Simulation summary

| Compound | Space group | System | Theory | Result |
|---|---|---|---|---|
| Cu2AuSn | Fm-3m | - | SevenNet-l3i5 (machine-learned potential) | frequency of the lowest Γ-point optical mode (negative values denote imaginary frequencies) 70.25 cm⁻¹ |
| TiTaVSi6 | P2 | -3% biaxial strain in the (001) plane | GGA-PBEsol | D(E) averaged from about 0.2 eV below to about 0.2 eV above E_F 0.266 states/eV per atom; strain-induced change in total energy 37.77 meV atom⁻¹; average in-plane stress (tensile positive) -15.53 GPa |
| CoCuSi2 | Pmc21 | +1.5% biaxial strain in the (001) plane | GGA-PBEsol | calculated band gap 0.00 eV |
| zinc-blende AlP | - | +3.6% uniaxial strain along [110] | GFN1-xTB (tight binding) | frequency of the lowest Γ-point optical mode (negative values denote imaginary frequencies) 344.2 cm⁻¹ |
| Zn2SSe | P-4m2 | - | revPBE | m_h* (harmonic average over directions) 0.316 m₀ |
| Ga3As2Sb | P3m1 | - | GGA-PBE | enthalpy of formation -0.26 eV per atom |
| Ru2CuAl6 | C2/m | - | optB88-vdW | atomic volume 14.3 A^3/atom |
| Ga2PAs | P-4m2 | +1% biaxial strain in the (100) plane | GGA-PBEsol | CBM effective mass 0.06 m₀ |
| 3R β-CuCNS | - | - | PBEsol+U | m_h* (harmonic average over directions) 0.606 m₀ |
| Eu2Y3Co5Ga | Cmcm | - | PBE+U | enthalpy of formation -0.14 eV per atom |
| O3-type NaVS2 | - | on the lattice of NaCrS2 | GGA-PBE | D(E) averaged from about 0.2 eV below to about 0.2 eV above E_F 1.027 states/eV per atom; Fermi velocity averaged over the Fermi surface 0.814 10⁵ m/s; spin polarization near the Fermi level 99.93 %; largest atomic spin magnetic moment 1.787 Bohr magnetons |
| SnP | I4mm | - | PBE+D3(BJ) | enthalpy of formation -0.06 eV per atom |
| CuAl2SiO6 | P-3m1 | - | optB88-vdW | net spin moment 0.10 μB/atom |
| YLuO3 | P63/mmc | -3.6% uniaxial strain along [0001] | mBJ | calculated band gap 5.05 eV |
| PdAg2Sn | Fm-3m | - | PET-OMat-S (machine-learned potential) | atomic volume 18.5 A^3/atom |
| TiCo6Ge6 | P6/mmm | - | GGA-PBEsol | unit-cell edge length a 4.961 Å; lattice parameter c 7.643 Å; crystallographic density D_x 8.534 g/cm³; average nearest-neighbour interatomic distance 2.421 Å; min. Co–1NN distance 2.380 Å; first-shell Co bond distance (max.) 2.564 Å |